Calculated properties

formula	space group	case	theory	remark	result
CuCsF3	I4/mcm, #140	-	PBEsol+DMFT	-	largest local d moment surviving at long times in the paramagnet 0.951 μB; largest unscreened (instantaneous) d-shell local moment 0.980 μB
FeTiP	P-62m, #189	-	PBEsol+DMFT	-	largest local d moment surviving at long times in the paramagnet 0.361 μB; largest unscreened (instantaneous) d-shell local moment 1.727 μB; ratio of the quasiparticle effective mass to the band mass 1.379
ordered Hf0.75Ti0.25Se1.25Te0.75	P3m1, #156	-	PBEsol+DMFT	-	largest local d moment surviving at long times in the paramagnet 0.100 μB; largest unscreened (instantaneous) d-shell local moment 1.500 μB
ordered MnGaAl0.5In0.5	Amm2, #38	-	PBEsol+DMFT	-	largest local d moment surviving at long times in the paramagnet 1.482 μB; largest unscreened (instantaneous) d-shell local moment 2.387 μB; ratio of the quasiparticle effective mass to the band mass 3.291
(11-20)-oriented Ni2LaMgP2 surface	P-3m1, #164	slab thickness = 7.9 Å	PBEsol+DMFT	-	largest local d moment surviving at long times in the paramagnet 0.103 μB; largest unscreened (instantaneous) d-shell local moment 0.947 μB; ratio of the quasiparticle effective mass to the band mass 1.240
MnRuFeGa	R3m	-	PBEsol+DMFT	-	largest local d moment surviving at long times in the paramagnet 2.684 μB; largest unscreened (instantaneous) d-shell local moment 3.045 μB
Ga3Co4Ge	P4/mmm, #123	-	PBEsol+DMFT	-	largest local d moment surviving at long times in the paramagnet 0.315 μB; largest unscreened (instantaneous) d-shell local moment 1.374 μB; ratio of the quasiparticle effective mass to the band mass 1.566
Fe4Ni	R-3m	(0001) surface, 10.0 Å film	PBEsol+DMFT	-	largest local d moment surviving at long times in the paramagnet 2.203 μB; largest unscreened (instantaneous) d-shell local moment 2.607 μB
(100)-oriented RhIr2Cr surface	I-4m2, #119	slab thickness = 5.6 Å	PBEsol+DMFT	-	largest local d moment surviving at long times in the paramagnet 3.985 μB; largest unscreened (instantaneous) d-shell local moment 4.140 μB
AlCo2Ta	Fm-3m, #225	vanadium substituting for tantalum, 1 of 8 replaced	PBEsol+DMFT	-	largest local d moment surviving at long times in the paramagnet 0.540 μB; largest unscreened (instantaneous) d-shell local moment 1.852 μB
Hf3TaRh2	P4/mmm	-	PBEsol+DMFT	-	largest local d moment surviving at long times in the paramagnet 0.000 μB; largest unscreened (instantaneous) d-shell local moment 1.229 μB; ratio of the quasiparticle effective mass to the band mass 1.025
MnCo2Ge	Fm-3m	W substituting for Mn, 1 in 8	PBEsol+DMFT	-	largest local d moment surviving at long times in the paramagnet 3.397 μB; largest unscreened (instantaneous) d-shell local moment 3.577 μB
CoBaTe2O8	C2/m, #12	-	PBEsol+DMFT	-	largest local d moment surviving at long times in the paramagnet 2.856 μB; largest unscreened (instantaneous) d-shell local moment 2.885 μB
Mn3VSe6	R3, #146	Co_Mn (site 2 of 3), 1 of 9 replaced	PBEsol+DMFT	not the ground state	largest local d moment surviving at long times in the paramagnet 3.251 μB; largest unscreened (instantaneous) d-shell local moment 3.495 μB
AgFe2S3	-	(001) thin film, about 11 Å thick, with tellurium in place of the outermost sulfur	PBEsol+DMFT	-	largest local d moment surviving at long times in the paramagnet 2.252 μB; largest unscreened (instantaneous) d-shell local moment 2.584 μB
RhNiKCl6	P312, #149	-	PBEsol+DMFT	-	largest local d moment surviving at long times in the paramagnet 1.877 μB; largest unscreened (instantaneous) d-shell local moment 1.911 μB
Zn2Rh4Sc2B	I4/mmm, #139	-	PBEsol+DMFT	-	largest local d moment surviving at long times in the paramagnet 0.035 μB; largest unscreened (instantaneous) d-shell local moment 1.159 μB; ratio of the quasiparticle effective mass to the band mass 1.047
GaMo2C MAX phase	-	Au_Mo, 1 of 16 replaced	PBEsol+DMFT	-	largest local d moment surviving at long times in the paramagnet 0.116 μB; largest unscreened (instantaneous) d-shell local moment 1.749 μB
YCu6O8Cl	Fm-3m	-	PBEsol+DMFT	-	largest local d moment surviving at long times in the paramagnet 0.424 μB; largest unscreened (instantaneous) d-shell local moment 0.893 μB
In2AgMnTe4	I-42m, #121	Ge_In, 1 of 8 replaced	PBEsol+DMFT	-	largest local d moment surviving at long times in the paramagnet 3.972 μB; largest unscreened (instantaneous) d-shell local moment 4.036 μB
Ni2BaAs2O8	R-3, #148	-	PBEsol+DMFT	-	largest local d moment surviving at long times in the paramagnet 1.868 μB; largest unscreened (instantaneous) d-shell local moment 1.904 μB
(110)-oriented columbite TiO2 surface	-	slab thickness = 3.5 Å	PBEsol+DMFT	-	largest local d moment surviving at long times in the paramagnet 0.025 μB; largest unscreened (instantaneous) d-shell local moment 1.198 μB
V2Se	P4/nmm	-	PBEsol+DMFT	-	largest local d moment surviving at long times in the paramagnet 0.279 μB; largest unscreened (instantaneous) d-shell local moment 1.922 μB
ordered Ta0.75Nb0.25P2	P1, #1	-	PBEsol+DMFT	-	largest local d moment surviving at long times in the paramagnet 0.000 μB; largest unscreened (instantaneous) d-shell local moment 1.694 μB; ratio of the quasiparticle effective mass to the band mass 1.012